Calculated properties

r2SCAN predicts that a (100) film of InGaO3 (about 13 Å thick (on the ordered crystal's own axes)) has a calculated E_gap of 2.47 eV. PBEsol gives CaPt5 in P6/mmm a calculated E_gap of 0.00 eV. PBEsol gives ordered Ba0.75Sr0.25SnO3 in Pmm2 a calculated E_gap of 1.18 eV. HSE06@PBE gives the (010) facet of AlBN2 in Cm (film thickness 8.2 Å) a calculated E_gap of 3.22 eV. r2SCAN+D4 gives the (11-20) facet of CuPt-ordered In0.5Ga0.5As (film thickness 6.2 Å) a calculated E_gap of 0.63 eV. Measurements on In0.5Ga0.5As (alloy, F-43m) find a band gap of 0.72 eV (polycrystal, 300 K, direct, n = 5e16 to 2.5e18 cm-3, photoconductivity). HSE06 predicts that the (010) facet of LuScAlN3 in Imm2 (film thickness 9.0 Å) has a calculated E_gap of 1.82 eV. HSE06 predicts that SiGeN2O in P21 has a calculated E_gap of 5.44 eV. PBE+D4 gives α-quartz SiO2 in P3221 a calculated E_gap of 5.83 eV. When it is measured, the band gap is 9.0 eV (quartz, approximate).